DFT results

When Ga2SeS (P-6m2) (-1.2% biaxial strain in the (0001) plane) is calculated with HSE06@PBE, the computed bandgap energy is 2.2 eV.
When Ge1 Hf3 O8 (Cm, monoclinic) is calculated with GGA-PBE, the computed bandgap energy is 3.6 eV.
We ran HSE06 hybrid DFT on ordered Cs2Sn0.5Ge0.5Cl6 (R-3m, rhombohedral) and found that its computed bandgap energy is 3.7 eV.
When Al1 N4 W1 Zr2 (Cm, monoclinic) is calculated with r2SCAN meta-GGA, the computed bandgap energy is 0.0 eV.